Computed values

With r2SCAN, we obtain for Pr3Ni [Pnma] a bulk modulus of 38 GPa.
Calculations on Ag6OF4 [Cc] with r²SCAN shifted to the HSE06 gap yield a calculated onset above band gap of 0.22 eV, an onset of direct absorption at 10 per μm of 1.86 eV, a direct absorption at 589 nm of 19 per μm and an efficiency of an ideal solar cell 0.5 μm thick by direct absorption of 25.3 %.
Calculations on K3Tl3MnBr8 [R-3m] with r²SCAN+U+rVV10 yield a volume of 36.6 Å³ per atom.
Calculations on C20H20S4Sn [I-4] with r²SCAN+rVV10 yield a hole mass (in the ab plane) of 21 m_e and a hole mass (along c) of 29 m_e.
Calculations on ReGa3 [P42/mnm] with r2SCAN yield a field gradient Vzz (Re) of -13.1 ×10²¹ V/m², a field gradient's asymmetry (Re) of 0.31, a quadrupole coupling size (Re) of 615 MHz and a highest NQR line (Re) of 181 MHz.
Calculations on La4IrPt [C2/m] with r2SCAN yield an elastic constant (C46) of -3.1 GPa.
With r²SCAN+rVV10, we obtain for Rb5OBr [C2/c] a mean Bader charge (Rb) of 0.54 e, a mean Bader charge (O) of -1.52 e and a mean Bader charge (Br) of -0.93 e.
With r2SCAN, we obtain for Sr5Mg4In4 [I4/m] a shear modulus of 9.6 GPa, a Young's modulus of 26.1 GPa, a Poisson ratio of 0.35, a density of 3.94 g/cm³, a hydrostatic bulk modulus of 29.4 GPa and a universal anisotropy index of 21.